According to r²SCAN, L12 ZrRh3 [Pm-3m] has a lattice constant a of 3.930 Å. When ZrRh3 (Pm-3m) is measured, a = 3.928 Å (Cu3Au-type, zirconium-rich limit of homogeneity range).
At the r2SCAN+D4 level, the (110) surface of MgCdTe2 [Pmc21] (7.9 Å film) shows a surface energy of 0.36 J/m2.